Calculated properties

1. monoclinic ordered Si$_{3.5}$Ge$_{0.5}$C$_3$ (space group No. 8): r²SCAN mean density of states in a window of roughly ±0.4 eV centred on E$_F$ 0.065 states/eV per atom
2. cubic CoMn$_3$ (space group No. 221): GGA-PBEsol (remark: doubtful) mean density of states in a window of roughly ±0.4 eV centred on E$_F$ 1.380 states/eV per atom, Voigt–Reuss–Hill shear modulus 157.7 GPa, Hill Young's modulus E$_H$ 404.6 GPa, maximum zone-centre vibrational frequency of the computational cell 225.1 cm⁻¹, mixing enthalpy (reference states: Mn and Co, both in space group Fm$\bar{3}$m) -37.64 meV atom⁻¹, VRH Poisson's ratio 0.283
3. monoclinic Pt$_3$TeSe$_5$ (space group No. 8), neutral Te antisite on the Pt site ($\mathrm{Te_{Pt}}$) (next to 5 Se and 1 Te), 27-atom cell: LDA mean density of states in a window of roughly ±0.4 eV centred on E$_F$ 0.329 states/eV per atom
4. tetragonal CuZrSiP (space group No. 129), neutral P-site vacancy ($\mathrm{V_{P}}$), 32-atom cell: r²SCAN mean density of states in a window of roughly ±0.4 eV centred on E$_F$ 0.198 states/eV per atom
5. orthorhombic GaIn$_2$Pt$_3$La$_3$ (space group No. 38): TPSS mean density of states in a window of roughly ±0.4 eV centred on E$_F$ 0.643 states/eV per atom
6. rhombohedral Bi (space group R-3m), Sn substituting for Bi, 12.5% Sn: PBEsol+SOC mean density of states in a window of roughly ±0.4 eV centred on E$_F$ 0.434 states/eV per atom
7. trigonal ordered Mo$_{0.5}$W$_{0.5}$N (space group No. 156), Cr incorporated on the W sublattice ($\mathrm{Cr_{W}}$) (site 1 of 2), 1 in 8: GGA-PBEsol (remark: doubtful) mean density of states in a window of roughly ±0.4 eV centred on E$_F$ 0.435 states/eV per atom
8. NbSSe, Bi substituting for Nb in a sheet, 8.33% Bi: GFN1-xTB (tight binding) mean density of states in a window of roughly ±0.4 eV centred on E$_F$ 0.890 states/eV per atom
9. trigonal MoNbS$_3$Se (space group No. 156), Br incorporated on the S sublattice ($\mathrm{Br_{S}}$) (site 1 of 3), 1 in 12: LDA (remark: doubtful: the cells may differ in a second way, such as a distortion that only some of them made, so their differences needn't come from the stated change) mean density of states in a window of roughly ±0.4 eV centred on E$_F$ 0.480 states/eV per atom
10. rhombohedral Ga$_2$In$_2$PSb$_3$ (space group No. 160), S incorporated on the Sb sublattice ($\mathrm{S_{Sb}}$) (next to 4 Ga), 8.33% S: GGA-PBEsol mean density of states in a window of roughly ±0.4 eV centred on E$_F$ 0.115 states/eV per atom
11. LuNbSe4 (space group P-6m2), Ti substituting for Nb, under -1% of biaxial strain in the (0001) plane, 1 in 4: PBE+D3(BJ) mean density of states in a window of roughly ±0.4 eV centred on E$_F$ 0.743 states/eV per atom, spin polarization near E$_F$ 0.47 %, maximum site-projected spin moment 0.046 μB
12. hexagonal TaMo$_2$WN$_4$ (space group No. 187): LDA mean density of states in a window of roughly ±0.4 eV centred on E$_F$ 0.342 states/eV per atom
13. trigonal WZrC (space group No. 156), neutral interstitial H ($\mathrm{H_{i}}$), 27-atom cell: GGA-PBEsol mean density of states in a window of roughly ±0.4 eV centred on E$_F$ 0.506 states/eV per atom
14. CoCuGe2 (space group Pmn21), Pd substituting for Co, 25% Pd: GGA-PBE mean density of states in a window of roughly ±0.4 eV centred on E$_F$ 0.400 states/eV per atom
15. orthorhombic V$_3$NbO$_8$ (space group No. 65), neutral O-site vacancy ($\mathrm{v_{O}}$) (site 3 of 3), 24-atom cell: r2SCAN+rVV10 mean density of states in a window of roughly ±0.4 eV centred on E$_F$ 0.274 states/eV per atom, spin polarization near E$_F$ 99.62 %, M$_{tot}$ per cell 10 μB, maximum site-projected spin moment 1.358 μB
16. tetragonal Ga$_5$CoY (space group No. 123): LDA mean density of states in a window of roughly ±0.4 eV centred on E$_F$ 0.347 states/eV per atom
17. tetragonal Nb$_2$ZrCN$_2$ (space group No. 139), neutral N antisite on the C site ($\mathrm{N_{C}}$), 30-atom cell: GGA-PBEsol mean density of states in a window of roughly ±0.4 eV centred on E$_F$ 0.411 states/eV per atom
18. orthorhombic TaNb$_2$VO$_8$ (space group No. 35): WC mean density of states in a window of roughly ±0.4 eV centred on E$_F$ 0.491 states/eV per atom, spin polarization near E$_F$ 33.43 %, maximum site-projected spin moment 2.182 μB
19. tetragonal RuTiO$_4$ (space group No. 113), neutral Ru-site vacancy ($\mathrm{V_{Ru}}$), 24-atom cell: rSCAN mean density of states in a window of roughly ±0.4 eV centred on E$_F$ 0.500 states/eV per atom
20. hexagonal W$_2$NbTiS$_4$Se$_4$ (space group No. 187), Sb incorporated on the Se sublattice ($\mathrm{Sb_{Se}}$) (site 1 of 2), 6.25% Sb: GGA-PBEsol mean density of states in a window of roughly ±0.4 eV centred on E$_F$ 0.464 states/eV per atom
21. monoclinic ordered Si$_{0.5}$Sn$_{0.5}$ (space group No. 8), neutral interstitial O ($\mathrm{O_{i}}$), 30-atom cell: GGA-PBEsol mean density of states in a window of roughly ±0.4 eV centred on E$_F$ 0.108 states/eV per atom
22. Ir3TeSe5 (space group Cm): GGA-PBEsol mean density of states in a window of roughly ±0.4 eV centred on E$_F$ 0.220 states/eV per atom, ΔE$_{mix}$ vs. C2/m IrTe$_2$ and C2/m IrSe$_2$ 2.977 meV atom⁻¹
23. hexagonal MoP (molybdenum phosphide) (space group No. 187), S incorporated on the P sublattice ($\mathrm{S_{P}}$), 25% S: WC mean density of states in a window of roughly ±0.4 eV centred on E$_F$ 0.400 states/eV per atom
24. orthorhombic NiCoB (space group No. 46): GGA-PBEsol mean density of states in a window of roughly ±0.4 eV centred on E$_F$ 1.108 states/eV per atom, spin polarization near E$_F$ -16.18 %, maximum site-projected spin moment 0.280 μB
25. tetragonal YP (yttrium monophosphide) (space group No. 139): GGA-PBEsol mean density of states in a window of roughly ±0.4 eV centred on E$_F$ 0.131 states/eV per atom, orientationally averaged unscreened plasma frequency 2.527 eV, ab-plane unscreened plasma frequency 2.533 eV, unscreened plasma frequency along c 2.517 eV, directionally averaged resistivity–mean free path product 54.62 10⁻¹⁶ Ω m², ρ$_{0λ}$ within the basal plane 54.67 10⁻¹⁶ Ω m²
26. orthorhombic Sn$_2$Ag$_5$Zr (space group No. 25), Bi incorporated on the Sn sublattice ($\mathrm{Bi_{Sn}}$) (site 1 of 2), 1 in 8: r²SCAN mean density of states in a window of roughly ±0.4 eV centred on E$_F$ 0.399 states/eV per atom
27. trigonal Ti$_2$W$_2$C$_3$Si (space group No. 164), Nb incorporated on the W sublattice ($\mathrm{Nb_{W}}$) (3-fold site), 8.33% Nb: rev-vdW-DF2 mean density of states in a window of roughly ±0.4 eV centred on E$_F$ 0.413 states/eV per atom
28. trigonal PtZrSe$_3$Te (space group No. 156), Bi incorporated on the Te sublattice ($\mathrm{Bi_{Te}}$), 1 in 4: rev-vdW-DF2 mean density of states in a window of roughly ±0.4 eV centred on E$_F$ 0.373 states/eV per atom
29. rhombohedral ZrHfAl$_4$C$_5$ (space group No. 160), neutral Al-site vacancy ($\mathrm{V_{Al}}$) (site 3 of 4), 33-atom cell: GGA-PBEsol mean density of states in a window of roughly ±0.4 eV centred on E$_F$ 0.267 states/eV per atom
30. tetragonal VNbO$_4$ (space group No. 109): GGA-PBEsol mean density of states in a window of roughly ±0.4 eV centred on E$_F$ 0.407 states/eV per atom, spin polarization near E$_F$ 75.54 %, Voigt–Reuss–Hill shear modulus 104.2 GPa, Hill Young's modulus E$_H$ 271.3 GPa, C$_{11}$ 481.7 GPa, C$_{12}$ 41.93 GPa
31. trigonal NbTaVC$_3$ (space group No. 156): WC mean density of states in a window of roughly ±0.4 eV centred on E$_F$ 0.443 states/eV per atom
32. SrCa (space group P4/mmm): GGA-PBEsol mean density of states in a window of roughly ±0.4 eV centred on E$_F$ 1.249 states/eV per atom